DFT results

When AlBiLaO6Ru in R3, rhombohedral (P = 6 GPa) is calculated with PBEsol+SOC, the net magnetization is 0.10 Bohr magnetons per atom.

When FeNi5 in P-6m2, hexagonal is calculated with r²SCAN, the net magnetization is 1.03 Bohr magnetons per atom.

We ran N12-SX on KTiF2Cl2 in P4/mmm and found that its net magnetization is 0.17 Bohr magnetons per atom.

When AlFe2Ni2 in R-3m, rhombohedral is calculated with HSE06, the net magnetization is 1.52 Bohr magnetons per atom.

We ran MS1 on Ge2Mn2Pr in I4/mmm, tetragonal and found that its net magnetization is 1.32 Bohr magnetons per atom. Experimentally, Ge2Mn2Pr (I4/mmm) has a saturation moment per atom of 0.78 μB (ThCr2Si2 type, powder, 4.2 K, at 20 kOe, Faraday method).

We ran r²SCAN on Cr2F6Sr in P-31m, trigonal and found that its net magnetization is 0.89 Bohr magnetons per atom.

When Mo2Nb2Se5Te3 in P3m1, trigonal is calculated with HSE06, the net magnetization is 0.15 Bohr magnetons per atom.

When Au2Ir2Ni in R-3m, rhombohedral is calculated with LDA, the net magnetization is 0.04 Bohr magnetons per atom.